DFT results

| Crystal | System | Method | Remark | Work function of the uncoated surface [eV] |
|---|---|---|---|---|
| clean Cu(100) | ordered monolayer of the phosphonic acid C12H27O3P (R-PO(OH)2 → RPO3* + H2, R = dodecyl), coverage 3.94 molecules nm⁻², 1 per surface cell | optB88-vdW on rev-vdW-DF2 geometries | not checked against measurements; noisy by about 0.05 eV | 4.84 |